{"compound": "ordered CoPtNi2Si1.5Ge0.5", "space_group": "I4mm", "method": "r²SCAN", "E_f [eV atom⁻¹]": -0.41}
{"compound": "Mg2Zn5CdSe8", "space_group": "I-4m2", "system": "far pair", "method": "r²SCAN0", "computed widest gap in the density of states around EF [eV]": 3.458, "computed HOMO-LUMO gap [eV]": 3.458}
{"compound": "LiH4AsCO3", "space_group": "P21/c", "method": "rVV10", "effective mass of electrons [m₀]": 0.55}
{"compound": "Au2CuLa4Ru", "space_group": "Pmm2", "method": "PBEsol", "aggregate compressional wave velocity VP [km s⁻¹]": 3.178, "polycrystalline shear wave velocity [km s⁻¹]": 1.415, "θD^el [K]": 162.5}
{"compound": "C6NbSi3Ti2", "space_group": "P3m1", "system": "In_Ti (site 1 of 2), 1 in 6", "method": "r²SCAN", "substitutional energy [eV]": 2.28}
{"compound": "NiY2Zn7", "space_group": "P-4m2", "system": "V_Zn⁰ (site 5 of 5), 30-atom cell", "method": "PBEsol", "N(E) within ~0.4 eV of EF [states/eV per atom]": 0.601}
{"compound": "MgCd3Te4", "space_group": "Cm", "system": "(010) surface, 9.2 Å film", "method": "PBEsol", "ionization energy [eV]": 5.55}
{"compound": "Ge2Ru3Sc3Si", "space_group": "P-62m", "system": "Si_Ru⁰, 27-atom cell", "method": "r²SCAN", "N(E) within ~0.4 eV of EF [states/eV per atom]": 0.355}
{"compound": "Cl6K2S", "space_group": "C2/m", "system": "(110)-oriented surface, 11.1 Å film", "method": "PBEsol+D3", "remark": "doubtful: it includes the strain energy of another functional's geometry", "surface energy σ [J m-2]": 0.27}
{"compound": "InSc2AlO6", "space_group": "Cm", "method": "MACE-MPA-0 (machine-learned potential)", "highest Γ-point phonon frequency of the simulation cell [cm-1]": 686.6}
{"compound": "AlGaTe5", "space_group": "Cmc21", "method": "r²SCAN+rVV10", "V/N [Å^3/atom]": 32.7}
{"compound": "TbC3O6H3", "space_group": "R3m", "system": "N_O (3-fold site), 16.7% N", "method": "r²SCAN", "N(E) within ~0.4 eV of EF [states/eV per atom]": 0.087, "spin polarisation near the Fermi level [%]": -99.99, "total spin magnetic moment of the cell [Bohr magnetons]": 7, "maximum atom-resolved spin moment [Bohr magnetons]": 5.916}
{"compound": "PdSiSr", "space_group": "P213", "method": "PBEsol", "N(E) within ~0.4 eV of EF [states/eV per atom]": 0.318}
{"compound": "Au5Cu4", "space_group": "I4/mmm", "system": "(001)-oriented surface, 5.5 Å film", "method": "EAM (force field)", "surface energy σ [J m-2]": 1.29}
{"compound": "MgZrPdZn", "space_group": "F-43m", "system": "(110) surface, 13.7 Å film", "method": "HSE06", "N(E) within ~0.2 eV of EF [states/eV per atom]": 0.426}
{"compound": "As4La2Pt3Ru", "space_group": "P-4m2", "system": "V_Pt⁰ (5-fold site), 30-atom cell, from the pure elements", "method": "HSE06", "remark": "doubtful: it includes the strain energy of another functional's geometry", "E_form [eV]": 1.91}